First-principles data

When boron atoms inserted at random interstitial positions in Mo in Im3̄m (6.0 per 100 lattice sites) is calculated with GGA-PBEsol, the shortest B–B distance is 2.83 Å, the shortest B–Mo distance is 1.97 Å and the shortest Mo–Mo distance is 2.44 Å.